Calculated properties

At the rev-vdW-DF2 level, an oxygen-for-phosphorus substitution (site 3 of 3) in gallium aluminum phosphide Ga₄Al₃P₇ (space group R3) (1-in-21 replacement) (remark: doubtful) shows a total spin moment ms of the cell of 0.002 Bohr magnetons and a maximum atom-resolved spin moment of 0.000 Bohr magnetons. According to r2SCAN, the (100) surface of LaAgO (space group P4/nmm) (10.0 Å film) has an average nearest-neighbor distance of 2.458 Å, a slab thickness between the outermost nuclei of 8.261 Å and a minimum interatomic distance of 2.259 Å. Measurements on TlS (TlS II, α-NaFeO2 type, R-3m) find an optical gap of 1.0 eV (298 K, metastable high-pressure phase, measured at ambient pressure; approximate, ±0.1 eV, optical absorption). At the PBEsol level, the (100) surface of tetragonal thallium monosulfide (space group I4/mcm) (7.7 Å thick) shows a computed Eg^dir of 1.326 eV. According to AM05, the (110) surface of Pb₅S₄Se (space group I4/m) (13.3 Å thick) (remark: doubtful: it includes the strain energy of another functional's geometry) has an E_surf of 0.35 J/m². At the HSE06 level, a tantalum-for-tungsten substitution in radium scandium tungsten oxide Ra₂ScWO₆ (space group Fm3̄m) (1-in-4 replacement) shows a DOS within ~0.4 eV of EF of 0.238 states/eV per atom. At the r2SCAN level, Cd substituting for Mg in MgHfBi (space group I4/mmm) (10% Cd) shows a DOS within ~0.4 eV of EF of 0.414 states/eV per atom. At the BEEF-vdW level, a silver-for-ruthenium substitution in B2 ruthenium monosilicide (1-in-16 replacement) shows a DOS within ~0.4 eV of EF of 0.280 states/eV per atom. According to PBEsol, a strontium-for-cesium substitution in cesium magnesium zinc arsenide CsMg₂Zn₂As₃ (space group P4̄m2) (1-in-4 replacement) has an energy of substitution of 0.18 eV. According to PBEsol, the (111) surface of pyrite-type platinum dioxide (8.5 Å thick) has an E_surf of 1.37 J/m². At the WC level, the (100) surface of Cu2InAlS4 (space group I-42m) (13.5 Å film) (remark: doubtful: it includes the strain energy of another functional's geometry) shows an E_surf of 0.93 J/m². According to optPBE-vdW, the (010) surface of Mg-Pt-Pd compound Mg₂PtPd₃ (space group Cmmm) (18.2 Å thick) has a work function Φ of 4.60 eV. At the r2SCAN+SOC level, a gallium-for-zinc substitution in Hf-Ir-Zn compound HfIr₂Zn (space group Fm3̄m) (1-in-8 replacement) (remark: doubtful) shows an energy of substitution of -0.05 eV. According to rMS-RPBEl, a germanium-for-titanium substitution in titanium disilicide (space group P3₂12) (1-in-9 replacement) (remark: doubtful: it includes the strain energy of another functional's geometry) has an energy of substitution of 3.82 eV. According to PBEsol+DMFT, the iron cobalt germanide Fe₆CoGe (space group P4/mmm) has a maximum long-time d-shell magnetic moment in the paramagnetic phase of 2.300 Bohr magnetons and a largest instantaneous d-shell moment m_inst of 2.592 Bohr magnetons. According to mBEEF, the (110) surface of Mg-Y-Pt compound MgYPt₂ (space group Fm3̄m) (4.7 Å thick) has a work function Φ of 3.34 eV. At the HSE06 level, the (100) surface of BaMnFeAs2 (space group I-4m2) (3.9 Å film) (remark: doubtful) shows a work function Φ of 4.07 eV. According to HSE06, the (110) surface of Hf-Au compound Hf₂Au₃ (space group I4/mmm) (7.3 Å thick) has a DOS within ~0.2 eV of EF of 0.546 states/eV per atom. Experimentally, undoped ZrS3 (ZrSe3 type, P21/m) has an optical gap of 2.08 eV (single crystal, indirect exciton gap, E perpendicular to b, optical absorption). At the HSE06 level, a nickel-for-zirconium substitution in zirconium trisulfide (space group P2₁/m) (1-in-8 replacement) (remark: doubtful) shows a computed widest DOS gap near the Fermi level EF of 0.929 eV. At the mBEEF level, the (100) surface of Pt-Ga-Sn compound Pt₇Ga₂Sn (space group I4/mmm) (6.1 Å thick) shows a work function Φ of 5.16 eV. At the HSE06 level, the vanadium cadmium chloride V₂CdCl₆ (space group C2/m) (remark: not the ground state) shows a computed band gap of 3.33 eV. According to MGGAC, Si substituting for O in ceria (CeO2) (space group Fm-3m) (1 in 32) has a total spin moment ms of the cell of 4.005 Bohr magnetons and a maximum atom-resolved spin moment of 0.393 Bohr magnetons. According to r2SCAN, a neutral vacant copper site (site 1 of 3) in Co-Ni-Cu-Al compound CoNiCu₃Al₅ (space group P4mm) (40-atom host supercell) has a DOS within ~0.4 eV of EF of 0.218 states/eV per atom, a spin polarization ratio near the Fermi energy of 8.70 %, a total spin moment ms of the cell of 2.434 Bohr magnetons and a maximum atom-resolved spin moment of 0.842 Bohr magnetons. According to r2SCAN+rVV10, an aluminum-for-zinc substitution in Sc-Co-Zn compound Sc₄Co₃Zn (space group P4/mmm) (1-in-4 replacement) has a DOS within ~0.4 eV of EF of 0.492 states/eV per atom, a spin polarization ratio near the Fermi energy of 15.96 % and a maximum atom-resolved spin moment of 1.258 Bohr magnetons. According to HSE06, Ba6IrPtAu2 (space group R3) has an E_form of -0.50 eV atom⁻¹.